Computed values

ωB97M-V/SMD//B3LYP-D4 with 12 explicit outer waters predicts that aqueous F⁻ (singlet) has an average summed intrinsic atomic orbital charge of the outer-sphere waters of -0.35 e. optB88-vdW//rev-vdW-DF2 predicts that CH<sub>3</sub>C(O)CHC(CH<sub>2</sub>)O* + O* → CH<sub>2</sub>C(O)CHC(CH<sub>2</sub>)O* + OH* on Rh(111) (remark: the same calculation in rev-vdW-DF2 missed its lab check; the barrier may be too low, as DFT didn't follow the whole path) has a ΔE‡ from the separately adsorbed reactants of 0.88 eV. ωB97M-V//ωB97X-D3(BJ) predicts that the gas-phase ion-pair formation e⁻ + Pd(allyl)F → Pd(allyl)⁺ + F⁻ + e⁻ (remark: not checked against measurements) has a thermochemical threshold E<sub>th</sub>(0 K) of 7.31 eV. optB88-vdW//rev-vdW-DF2 gives CH<sub>3</sub>CH(CH<sub>3</sub>)NCCH<sub>2</sub>* → CH<sub>3</sub>CH(CH<sub>3</sub>)N* + CH<sub>2</sub>C* on Al/Ni-terminated NiAl(110) (remark: the same calculation in rev-vdW-DF2 missed its lab check) an intrinsic activation energy of the surface step, from the adsorbed reactant of 1.05 eV and a transition-state energy referenced to the vapour-phase reactant of -0.82 eV.